First-principles data

formula  symmetry  theory  theoretical Eg [eV]
BaAuZn2Ga  Fmm2  HISS  0.00